Simulation summary

Crystal & Symmetry & Functional & R at λ = 450 nm [%] & R at λ = 550 nm [%] & R at λ = 633 nm [%] & R at λ = 650 nm [%] \\
\hline
ScPd2Sn2 & Pmmn & DFT-r2SCAN & 50 & 51 & 53 & 54 \\
Ba8PdPt2In & P2/m & DFT-r2SCAN & 23 & 55 & 60 & 60 \\
LaMnRuGe2 & I-4m2 & DFT-r2SCAN & 46 & 49 & 50 & 51 \\
Ta6Mo5Sb & Immm & DFT-r2SCAN & 54 & 56 & 59 & 59 \\
Ca4AgIn12 & Im-3m & DFT-r2SCAN & 72 & 77 & 79 & 79 \\
Y3RhPd2Sn3 & P-62m & DFT-r2SCAN & 47 & 46 & 46 & 47 \\
HfAlB4 & P6/mmm & DFT-r2SCAN & 40 & 41 & 46 & 47 \\
Mg7Bi & Fm-3m & DFT-r2SCAN & 82 & 80 & 75 & 75 \\
Sn3Se4 & C2/m & r2SCAN+rVV10 & 42 & 40 & 33 & 33 \\
Ca2Zn4SnGe3 & P-4m2 & DFT-r2SCAN & 57 & 50 & 50 & 50 \\
Sc2SeBr2 & R-3m & r2SCAN+rVV10 & 10 & 57 & 47 & 48 \\
LaZn2Sn2 & Cmcm & DFT-r2SCAN & 59 & 62 & 60 & 60 \\
SrPd3O6 & Cmmm & DFT-r2SCAN & 40 & 42 & 41 & 41 \\
SrYSi3 & Cmcm & DFT-r2SCAN & 44 & 50 & 54 & 56 \\
Ca2Cu5Au12 & R-3m & DFT-r2SCAN & 48 & 58 & 72 & 74 \\
Sc2ZrC2 & R-3m & DFT-r2SCAN & 38 & 34 & 36 & 37 \\